Computed values

LaNbO3(TeO3) in P-1; HSE; calculated least direct gap 4.89 eV; calculated band gap with spin-orbit coupling 4.81 eV; calculated least direct gap with spin-orbit coupling 4.86 eV
orthorhombic rubidium strontium phosphate (RbSrPO4) in No. 62; r²SCAN; quadrupole coupling size (Sr) 38.4 MHz; highest NQR line (Sr) 6.11 MHz; field gradient Vzz (P) -0.53 ×10²¹ V/m²; field gradient's asymmetry (P) 0.38